Calculated properties

Crystal  Case  Functional  Remark  Result
initially bare GaN(10-10), after adsorbing 9.1 HCl per nm²  0.99 nm² cell  r2SCAN+rVV10  a rebuilt layer, which a real surface needn't reach; from a provisional projection  mean ICOHP of the intact back bonds to N before the modification (surface Ga bonded to 1 Cl of the added atoms) -6.69 eV; mean ICOHP of the intact back bonds to N after the modification (surface Ga bonded to 1 Cl of the added atoms) -5.49 eV
β-Si3N4(10-10) slab with 3.0 HCl adsorbed per nm² of its initially bare face  1.32 nm² surface cell  r2SCAN+rVV10  a rebuilt layer, which a real surface needn't reach; from a provisional projection  mean ICOHP of the intact back bonds to N before the modification (surface Si bonded to 1 Cl of the added atoms) -9.27 eV; mean ICOHP of the intact back bonds to N after the modification (surface Si bonded to 1 Cl of the added atoms) -8.09 eV
AlN(10-10), with one F on each top Al and one H on each top N, after adsorbing 8.6 HF per nm²  0.93 nm² surface cell  r2SCAN+rVV10  a rebuilt layer, which a real surface needn't reach; from a provisional projection  mean ICOHP of the intact back bonds to N before the modification (lifted surface Al bonded to 2 F of the added atoms) -5.48 eV; mean ICOHP of the intact back bonds to N after the modification (lifted surface Al bonded to 2 F of the added atoms) -4.27 eV
initially clean TiN(100) after adsorption of 1.4 Cl atoms per nm²  0.71 nm² surface cell  r2SCAN+rVV10  from a provisional projection  mean ICOHP of the intact back bonds to N before the modification (surface Ti bonded to 1 Cl of the added atoms) -3.52 eV; mean ICOHP of the intact back bonds to N after the modification (surface Ti bonded to 1 Cl of the added atoms) -3.08 eV
(100) face of cubic TaN carrying 1.3 adsorbed oxygen atoms per nm², with no adsorbates beforehand  0.77 nm² surface cell  r2SCAN+rVV10  a rebuilt layer, which a real surface needn't reach; from a provisional projection; the starting surface has a lower form  mean ICOHP of the intact back bonds to N before the modification (surface Ta bonded to 1 O of the added atoms) -3.91 eV; mean ICOHP of the intact back bonds to N after the modification (surface Ta bonded to 1 O of the added atoms) -3.93 eV